Simulation summary

[r²SCAN+rVV10] Rb2CdZnH2Te2 in Pna21, #33: formation energy = -0.6 eV per atom